{"compound": "Zr6RhS2", "space_group": "Pnnm", "method": "DFT (r2SCAN)", "states at the Fermi level per eV per atom of its element (Zr 4d)": 0.86, "states at the Fermi level per eV per atom of its element (Rh 4d)": 0.36, "states at the Fermi level per eV per atom of its element (S 3p)": 0.069}
{"compound": "Sc3OsC4", "space_group": "Immm, orthorhombic", "method": "DFT (r2SCAN)", "states at the Fermi level per eV per atom of its element (Sc 3d)": 0.25, "states at the Fermi level per eV per atom of its element (Os 5d)": 0.57, "states at the Fermi level per eV per atom of its element (C 2p)": 0.21}
{"compound": "Sr2Pd4ZnGa3", "space_group": "P-4m2, tetragonal", "method": "DFT (r2SCAN)", "states at the Fermi level per eV per atom of its element (Sr 4d)": 0.41, "states at the Fermi level per eV per atom of its element (Pd 4d)": 0.23, "states at the Fermi level per eV per atom of its element (Zn 3d)": 0.008, "states at the Fermi level per eV per atom of its element (Ga 4s)": 0.076, "states at the Fermi level per eV per atom of its element (Ga 4p)": 0.61}
{"compound": "Sr3Ga2Ge3", "space_group": "Cmcm, orthorhombic", "method": "DFT (r2SCAN)", "states at the Fermi level per eV per atom of its element (Sr 4d)": 0.19, "states at the Fermi level per eV per atom of its element (Ga 4s)": 0.037, "states at the Fermi level per eV per atom of its element (Ga 4p)": 0.092, "states at the Fermi level per eV per atom of its element (Ge 4s)": 0.021, "states at the Fermi level per eV per atom of its element (Ge 4p)": 0.19}
{"compound": "Y3Pt2AuZn3", "space_group": "P-62m, hexagonal", "method": "DFT (r2SCAN)", "states at the Fermi level per eV per atom of its element (Y 4d)": 1.04, "states at the Fermi level per eV per atom of its element (Pt 5d)": 0.17, "states at the Fermi level per eV per atom of its element (Au 5d)": 0.071, "states at the Fermi level per eV per atom of its element (Zn 3d)": 0.007}
{"compound": "Y3CS2", "space_group": "Immm, orthorhombic", "method": "DFT (r2SCAN)", "states at the Fermi level per eV per atom of its element (Y 4d)": 0.40, "states at the Fermi level per eV per atom of its element (C 2p)": 0.090, "states at the Fermi level per eV per atom of its element (S 3p)": 0.050}
{"compound": "TiFeIrSn", "space_group": "F-43m, cubic", "method": "DFT (r2SCAN)", "states at the Fermi level per eV per atom of its element (Ti 3d)": 0.30, "states at the Fermi level per eV per atom of its element (Fe 3d)": 0.58, "states at the Fermi level per eV per atom of its element (Ir 5d)": 0.22, "states at the Fermi level per eV per atom of its element (Sn 5s)": 0.015, "states at the Fermi level per eV per atom of its element (Sn 5p)": 0.12}
{"compound": "Ba5Ga6", "space_group": "P6_3/mcm, hexagonal", "method": "DFT (r2SCAN)", "states at the Fermi level per eV per atom of its element (Ba 5d)": 0.11, "states at the Fermi level per eV per atom of its element (Ga 4s)": 0.007, "states at the Fermi level per eV per atom of its element (Ga 4p)": 0.027}